Computed values

formula; case; functional; remark; ideal coercive field from the steepest point of the switching energy profile, forward [MV/cm]; E_c,int from the path's maximum slope, backward direction [MV/cm]
polar Pca2₁ Hf0.5Zr0.5O2 with cation-site fractions of 12.5% Sc and 12.5% Ta; fully relaxed, one Hf12Zr12Sc4Ta4O64 SQS, uniform switching through the tetragonal P4_2/nmc structure; LDA; "the same calculation in r2SCAN+rVV10 missed its lab check; real films switch at far lower fields"; 15.3; 17.2